{"compound": "SiO2(101) (α-cristobalite, 4.9 Si-H/nm²)", "system": "tricarbonyl(trimethylenemethane)ruthenium adsorbed, 1.63 nm² cell, gas at 10 Pa", "method": "transition-state theory on optB88-vdW//r2SCAN+rVV10", "remark": "not checked against measurements", "log10(equilibrium coverage) of the molecularly adsorbed species at 250 °C, as a fraction of sites and with reactions neglected": -8.5}
{"compound": "TiN (100), bare", "system": "H2 adsorbed on a full inhibitor layer of acetylacetone (enol) (bound by Hacac → C5H7O2* + ½ H2; 3.4 per nm²), 1.78 nm² cell, gas at 10 Pa", "method": "transition-state theory on optB88-vdW//r2SCAN+rVV10", "remark": "r2SCAN+rVV10 missed its lab check on layers' densities and losses", "log10(equilibrium coverage) of the molecularly adsorbed species at 250 °C, as a fraction of sites and with reactions neglected": -8.7}
{"compound": "bare W(110)", "system": "AlCl3 adsorbed, 1.13 nm² cell, gas at 10 Pa", "method": "transition-state theory on r2SCAN+rVV10", "log10(equilibrium coverage) of the molecularly adsorbed species at 250 °C, as a fraction of sites and with reactions neglected": 0.0}
{"compound": "amorphous HfO2 with 6.7 OH/nm²", "system": "bis(ethylcyclopentadienyl)ruthenium adsorbed on a full inhibitor layer of butylphosphonic acid (bound by BuPO3H2 + OH* → PC4H10O3* + H2O; 3.3 per nm²), 1.19 nm² cell, gas at 10 Pa", "method": "transition-state theory on rev-vdW-DF2//r2SCAN+rVV10", "remark": "not checked against measurements; one patch of a glass that a learned potential made; with estimated vibrations", "log10(equilibrium coverage) of the molecularly adsorbed species at 250 °C, as a fraction of sites and with reactions neglected": -8.4}
{"compound": "bare Ru(0001)", "system": "bis(cyclopentadienyl)ruthenium adsorbed on a full inhibitor layer of butanethiol (bound by BuSH → C4H9S* + ½ H2; 5.7 per nm²), less one molecule per cell,, 1.57 nm² cell, gas at 10 Pa", "method": "transition-state theory on r2SCAN+rVV10", "remark": "not checked against measurements; with estimated vibrations", "log10(equilibrium coverage) of the molecularly adsorbed species at 250 °C, as a fraction of sites and with reactions neglected": -7.7}
{"compound": "amorphous Si3N4 with 4.3 NH2 and 4.3 NH per nm²", "system": "(cyclopentadienyl)tris(dimethylamido)hafnium adsorbed on a full inhibitor layer of butyltrihydroxysilane (bound by Si(nBu)(OH)3 + NH2* → SiC4H11O3* + NH3; 3.4 per nm²), 1.16 nm² cell, gas at 10 Pa", "method": "transition-state theory on optB88-vdW//r2SCAN+rVV10", "remark": "not checked against measurements; one patch of a glass that a learned potential made; the slab has a lower form; with estimated vibrations", "log10(equilibrium coverage) of the molecularly adsorbed species at 250 °C, as a fraction of sites and with reactions neglected": -6.1}
{"compound": "bare Cu(111)", "system": "bis(ethylcyclopentadienyl)ruthenium adsorbed on a full inhibitor layer of 1,3-dimethylimidazol-2-ylidene (bound by IMe → C5H7N2* + ½ H2; 3.4 per nm²), less one molecule per cell,, 1.48 nm² cell, gas at 10 Pa", "method": "transition-state theory on r2SCAN+rVV10", "remark": "not checked against measurements; with estimated vibrations", "log10(equilibrium coverage) of the molecularly adsorbed species at 250 °C, as a fraction of sites and with reactions neglected": -6.7}
{"compound": "amorphous Al2O3 with 7.2 OH/nm²", "system": "MoO2Br2 adsorbed on a full inhibitor layer of aniline (bound by aniline + OH* → C6H6N* + H2O; 4.5 per nm²), 1.11 nm² cell, gas at 10 Pa", "method": "transition-state theory on HSE06-D3(BJ)//r2SCAN+rVV10", "remark": "not checked against measurements; one patch of a glass that a learned potential made; the slab has a lower form; with estimated vibrations", "log10(equilibrium coverage) of the molecularly adsorbed species at 400 °C, as a fraction of sites and with reactions neglected": -10.9}